Simulation summary

crystal & system & method & remark & result \\
\hline
organosilicate glass (SiCOH) with one methyl group to three Si (modelled as Si30C10O55H30) & one NH3 molecule, at one cell's bottleneck, centred 1.25 Å from the nearest atom of the undisturbed glass, closest contact H to O 2.10 Å, at the transition state & r2SCAN+rVV10 & the glass is a bond-switching model; a lower path may be missing & harmonic wavenumber of the guest with the glass held still (7th highest mode) 480 cm-1; harmonic wavenumber of the guest with the glass held still (8th highest mode) 330 cm-1; harmonic wavenumber of the guest with the glass held still (9th highest mode) 240 cm-1; harmonic wavenumber of the guest with the glass held still (10th highest mode) 190 cm-1; harmonic wavenumber of the guest with the glass held still (11th highest mode) 130 cm-1 \\
hexagonal close-packed ruthenium & substitutional tungsten impurity neighboring a lattice vacancy (W_Ru–V_Ru), at the energy minimum of the migration path & DFT-PBEsol & a rival form or path lies close; this method missed its lab check & lowest principal value of the elastic dipole (positive if it expands the crystal) -5.8 eV; middle principal value of the elastic dipole (positive if it expands the crystal) -4.2 eV; highest principal value of the elastic dipole (positive if it expands the crystal) -2.5 eV \\